Computed values

tetragonal Ni2LaP2 (I4/mmm), at the lattice parameters of ZrNi2P2
functional: DFT (r2SCAN)
mean nearest-neighbour distance: 2.325 angstrom
⟨d⟩ from the La site to its 16 NNs: 2.934 angstrom

rhombohedral AuIr3 (R-3m), biaxial ε_∥ = +2%, (0001) plane
functional: DFT (r2SCAN)
lowest zone-center optical phonon frequency (negative if imaginary): 62.24 cm⁻¹

trigonal Co3Fe2Ge (P-3m1)
functional: rSCAN
net spin moment: 1.8 μB per atom

monoclinic AlB3PAs3 (Pm)
functional: DFT (r2SCAN)
formation energy from the elements: -0.1 eV per atom

Ba2ReH7 (Cm), -0.8% biaxial strain in the (001) plane
functional: HISS+SOC
computed direct band gap: 2.954 eV

NaY2AgSe4 (P2/m)
functional: DFT (PBEsol)
remark: without LO-TO splitting
highest-frequency Γ mode without LO–TO splitting: 217 cm⁻¹

trigonal Cu2KRbSe2 (P-3m1)
functional: optPBE-vdW
elastic stiffness coefficient c33: 44.90 GPa
elastic stiffness coefficient c44: 16.54 GPa
polycrystalline Poisson's ratio ν (Hill average): 0.237
polycrystalline P-wave velocity: 3.840 km/s
S-wave velocity of the polycrystalline material: 2.255 km/s
Θ_D (elastic): 250.9 K

cubic PbHgCa2 (Fm-3m), at the lattice parameters of Ca2HgGe
functional: DFT (r2SCAN)
mean nearest-neighbour distance: 3.200 angstrom
⟨d⟩ from the Pb site to its 8 NNs: 3.200 angstrom

Pb5Se4Te (R-3m), at 2 GPa
functional: DFT (PBEsol)
atomic volume: 28 Å3/atom

trigonal Al2GaP2As (P3m1), at 1.5 gigapascals
functional: DFT (PBEsol)
lowest zone-center optical phonon frequency (negative if imaginary): 64.74 cm⁻¹
lattice thermal conductivity (κ_xx + κ_yy + κ_zz)/3 at 300 K: 38.99 W/m-K
lattice thermal conductivity κ_⊥ (normal to c) at 300 K: 43.20 W/m-K
c-axis component of the lattice thermal conductivity tensor at 300 K: 30.58 W/m-K
directionally averaged lattice thermal conductivity at 300 K without isotope scattering: 39.53 W/m-K

orthorhombic ZnNiRuZr (Pmmm)
functional: DFT (PBEsol)
computed bandgap: 0.0 eV

orthorhombic GaV (Cmcm), biaxial ε_∥ = -1.5%, (001) plane
functional: DFT (PBEsol)
atomic volume: 13 Å3/atom

LuPtP (P-6m2), on the lattice of YPtP
functional: DFT (PBEsol)
remark: without LO-TO splitting
highest-frequency Γ mode without LO–TO splitting: 319 cm⁻¹

rhombohedral HfZnO3 (R-3)
functional: DFT (r2SCAN)
remark: doubtful: two programs disagree under PBEsol
lattice parameter c: 14.04 angstrom

monoclinic HgNa2Cl2Br2 (C2)
functional: PET-OMAD-S+D3(BJ) (machine-learned potential)
atomic volume: 26 Å3/atom

tetragonal PbOsBe (I4mm)
functional: RPA@r2SCAN
formation energy from the elements: 0.3 eV per atom

orthorhombic NbW2 (Cmcm), (100) in-plane biaxial strain of +2.4%, no out-of-plane cell relaxation
functional: DFT (PBEsol)
remark: without LO-TO splitting
highest-frequency Γ mode without LO–TO splitting: 235 cm⁻¹

orthorhombic IrCoHf2La (Cmcm)
functional: MACE-MPA-0 (machine-learned potential)
G_VRH: 26.54 GPa
E_VRH: 72.76 GPa
polycrystalline Poisson's ratio ν (Hill average): 0.370
polycrystalline P-wave velocity: 3.361 km/s
S-wave velocity of the polycrystalline material: 1.524 km/s
Θ_D (elastic): 183.4 K

GeSiO4 (Cc)
functional: DFT (r2SCAN)
atomic volume: 15 Å3/atom

trigonal PbSrF6 (P312)
functional: DFT (r2SCAN)
remark: without LO-TO splitting
highest-frequency Γ mode without LO–TO splitting: 537 cm⁻¹

orthorhombic Sn2ZrC3 (Imm2)
functional: PET-OMat-S (machine-learned potential)
bulk modulus B_0: 126 GPa

Ca4PdPtAu2P4 (Imm2)
functional: rev-vdW-DF2
remark: doubtful
DOS near E_F (about ±0.4 eV): 0.288 states/eV per atom

trigonal Ba3As2 (P-3m1)
functional: DFT (r2SCAN)
remark: without LO-TO splitting
highest-frequency Γ mode without LO–TO splitting: 134 cm⁻¹

trigonal Al2In4P3Sb3 (P3m1)
functional: DFT (PBEsol)
lowest zone-center optical phonon frequency (negative if imaginary): 26.13 cm⁻¹